Computed values

According to r²SCAN, BaSrZn2In2 (P-3m1) has a volume-normalised absorption cross-section of a small spherical particle in water over 400–700 nm of 23 μm²/μm³ and a volume-normalised absorption cross-section of a small spherical particle in water over 700–1350 nm of 5.1 μm²/μm³.
According to r²SCAN, ScNi9Zn2 (P4/mmm) has a volume-normalised absorption cross-section of a small spherical particle in water over 400–700 nm of 17 μm²/μm³ and a volume-normalised absorption cross-section of a small spherical particle in water over 700–1350 nm of 3.6 μm²/μm³.
At the r²SCAN level, SrLa$_2$Pd$_2$ (P4/mbm, #127) shows a volume-normalised absorption cross-section of a small spherical particle in water over 400–700 nm of 23 μm²/μm³ and a volume-normalised absorption cross-section of a small spherical particle in water over 700–1350 nm of 6.6 μm²/μm³.
According to r²SCAN, ZrAu$_2$Zn (Fm$\bar{3}$m, #225) has a volume-normalised absorption cross-section of a small spherical particle in water over 400–700 nm of 17 μm²/μm³ and a volume-normalised absorption cross-section of a small spherical particle in water over 700–1350 nm of 6.5 μm²/μm³.
According to r²SCAN, AgGaAl5 (P4/mmm) has a volume-normalised absorption cross-section of a small spherical particle in water over 400–700 nm of 5.2 μm²/μm³ and a volume-normalised absorption cross-section of a small spherical particle in water over 700–1350 nm of 1.6 μm²/μm³.
According to r²SCAN, Sn$_4$P$_3$ (R$\bar{3}$m, #166) has a volume-normalised absorption cross-section of a small spherical particle in water over 400–700 nm of 7.4 μm²/μm³ and a volume-normalised absorption cross-section of a small spherical particle in water over 700–1350 nm of 2.2 μm²/μm³.
At the r²SCAN level, Y$_2$ScNi (Pnma, #62) shows a volume-normalised absorption cross-section of a small spherical particle in water over 400–700 nm of 17 μm²/μm³ and a volume-normalised absorption cross-section of a small spherical particle in water over 700–1350 nm of 5.6 μm²/μm³.
According to r²SCAN, HfAu8Zn2 (C2/m) has a volume-normalised absorption cross-section of a small spherical particle in water over 400–700 nm of 15 μm²/μm³ and a volume-normalised absorption cross-section of a small spherical particle in water over 700–1350 nm of 3.5 μm²/μm³.
According to r²SCAN, CaAu$_4$Al$_3$ (P4/mmm, #123) has a volume-normalised absorption cross-section of a small spherical particle in water over 400–700 nm of 17 μm²/μm³ and a volume-normalised absorption cross-section of a small spherical particle in water over 700–1350 nm of 2.6 μm²/μm³.
At the r²SCAN level, BaMg$_2$Ga$_2$ (I4/mmm, #139) shows a volume-normalised absorption cross-section of a small spherical particle in water over 400–700 nm of 21 μm²/μm³ and a volume-normalised absorption cross-section of a small spherical particle in water over 700–1350 nm of 6.5 μm²/μm³.
According to r²SCAN, Ba$_3$Mg$_3$In$_8$ (Immm, #71) has a volume-normalised absorption cross-section of a small spherical particle in water over 400–700 nm of 14 μm²/μm³ and a volume-normalised absorption cross-section of a small spherical particle in water over 700–1350 nm of 4.2 μm²/μm³.
At the r²SCAN level, ScIrGa$_4$Al (P4/mmm, #123) shows a volume-normalised absorption cross-section of a small spherical particle in water over 400–700 nm of 16 μm²/μm³ and a volume-normalised absorption cross-section of a small spherical particle in water over 700–1350 nm of 5.1 μm²/μm³.
At the r²SCAN level, CaRuIrP$_2$ (P3$_2$21, #154) shows a volume-normalised absorption cross-section of a small spherical particle in water over 400–700 nm of 12 μm²/μm³ and a volume-normalised absorption cross-section of a small spherical particle in water over 700–1350 nm of 4.4 μm²/μm³.
At the r²SCAN level, ordered LaPd$_2$Sn$_{1.5}$Ge$_{0.5}$ (P$\bar{4}$m2, #115) shows a volume-normalised absorption cross-section of a small spherical particle in water over 400–700 nm of 25 μm²/μm³ and a volume-normalised absorption cross-section of a small spherical particle in water over 700–1350 nm of 6.9 μm²/μm³.
According to r²SCAN, YScTeSe (R3m, #160) has a volume-normalised absorption cross-section of a small spherical particle in water over 400–700 nm of 23 μm²/μm³ and a volume-normalised absorption cross-section of a small spherical particle in water over 700–1350 nm of 7.6 μm²/μm³.
At the r²SCAN level, LuGe$_2$ (Cmcm, #63) shows a volume-normalised absorption cross-section of a small spherical particle in water over 400–700 nm of 19 μm²/μm³ and a volume-normalised absorption cross-section of a small spherical particle in water over 700–1350 nm of 4.9 μm²/μm³.
At the r²SCAN+rVV10 level, BaSrSb (F$\bar{4}$3m, #216) shows a volume-normalised absorption cross-section of a small spherical particle in water over 400–700 nm of 6.7 μm²/μm³ and a volume-normalised absorption cross-section of a small spherical particle in water over 700–1350 nm of 7.2 μm²/μm³.
At the r²SCAN level, LaScPd6 (P4/mmm) shows a volume-normalised absorption cross-section of a small spherical particle in water over 400–700 nm of 9.3 μm²/μm³ and a volume-normalised absorption cross-section of a small spherical particle in water over 700–1350 nm of 4.1 μm²/μm³.
At the r²SCAN level, LaCoSi3 (I4mm) shows a volume-normalised absorption cross-section of a small spherical particle in water over 400–700 nm of 12 μm²/μm³ and a volume-normalised absorption cross-section of a small spherical particle in water over 700–1350 nm of 3.9 μm²/μm³.
According to r²SCAN, Hf3TiPt2N (Immm) has a volume-normalised absorption cross-section of a small spherical particle in water over 400–700 nm of 15 μm²/μm³ and a volume-normalised absorption cross-section of a small spherical particle in water over 700–1350 nm of 4.5 μm²/μm³.
According to r²SCAN, HfPdZnAl (F-43m) has a volume-normalised absorption cross-section of a small spherical particle in water over 400–700 nm of 17 μm²/μm³ and a volume-normalised absorption cross-section of a small spherical particle in water over 700–1350 nm of 5.0 μm²/μm³.
At the r²SCAN level, ScNi3P2 (C2/m) shows a volume-normalised absorption cross-section of a small spherical particle in water over 400–700 nm of 16 μm²/μm³ and a volume-normalised absorption cross-section of a small spherical particle in water over 700–1350 nm of 5.8 μm²/μm³.
At the r²SCAN level, Fe$_2$Rh$_5$Cu (I4/mmm, #139) shows a volume-normalised absorption cross-section of a small spherical particle in water over 400–700 nm of 9.5 μm²/μm³ and a volume-normalised absorption cross-section of a small spherical particle in water over 700–1350 nm of 2.7 μm²/μm³.
At the r²SCAN level, VCr3 (Immm) shows a volume-normalised absorption cross-section of a small spherical particle in water over 400–700 nm of 7.4 μm²/μm³ and a volume-normalised absorption cross-section of a small spherical particle in water over 700–1350 nm of 4.1 μm²/μm³.
At the r²SCAN+rVV10 level, AgIrTe$_4$ (P2/m, #10) shows a volume-normalised absorption cross-section of a small spherical particle in water over 400–700 nm of 16 μm²/μm³ and a volume-normalised absorption cross-section of a small spherical particle in water over 700–1350 nm of 4.1 μm²/μm³.
At the r²SCAN level, Sc$_4$Pd$_3$ (R$\bar{3}$m, #166) shows a volume-normalised absorption cross-section of a small spherical particle in water over 400–700 nm of 25 μm²/μm³ and a volume-normalised absorption cross-section of a small spherical particle in water over 700–1350 nm of 7.4 μm²/μm³.
According to r²SCAN+rVV10, antiperovskite La$_3$InN (Pm$\bar{3}$m, #221) has a volume-normalised absorption cross-section of a small spherical particle in water over 400–700 nm of 24 μm²/μm³ and a volume-normalised absorption cross-section of a small spherical particle in water over 700–1350 nm of 3.9 μm²/μm³.
According to r²SCAN, BaNiAl$_4$ (Pmma, #51) has a volume-normalised absorption cross-section of a small spherical particle in water over 400–700 nm of 13 μm²/μm³ and a volume-normalised absorption cross-section of a small spherical particle in water over 700–1350 nm of 5.0 μm²/μm³.
According to r²SCAN, BaHf2CuP4 (Cmcm) has a volume-normalised absorption cross-section of a small spherical particle in water over 400–700 nm of 14 μm²/μm³ and a volume-normalised absorption cross-section of a small spherical particle in water over 700–1350 nm of 5.8 μm²/μm³.
According to r²SCAN+rVV10, MgIn$_{15}$Bi$_4$ (P4/mmm, #123) has a volume-normalised absorption cross-section of a small spherical particle in water over 400–700 nm of 7.0 μm²/μm³ and a volume-normalised absorption cross-section of a small spherical particle in water over 700–1350 nm of 1.7 μm²/μm³.
At the r²SCAN level, MgRhAl$_5$ (P4/mmm, #123) shows a volume-normalised absorption cross-section of a small spherical particle in water over 400–700 nm of 11 μm²/μm³ and a volume-normalised absorption cross-section of a small spherical particle in water over 700–1350 nm of 3.1 μm²/μm³.
According to r²SCAN, Pd7SnAs2Te2 (I4/mmm) has a volume-normalised absorption cross-section of a small spherical particle in water over 400–700 nm of 18 μm²/μm³ and a volume-normalised absorption cross-section of a small spherical particle in water over 700–1350 nm of 3.3 μm²/μm³.